Q: What does r2SCAN meta-GGA give for In₃CuAg₄ (P3m1, No. 156) ((112̄0)-plane biaxial strain: -0.8%)?
A: The strain normal to the (11-20) plane is 0.935 %.